DFT results

SnC3Si12 (P3m1, no. 156) by GFN1-xTB (tight binding) => enthalpy of mixing ΔH_mix from the P3m1 end members SnSi3 and CSi3 -27.77 meV/atom
Sn3CSi12 (P3m1, no. 156) by GFN1-xTB (tight binding) => enthalpy of mixing ΔH_mix from the P3m1 end members SnSi3 and CSi3 -43.47 meV/atom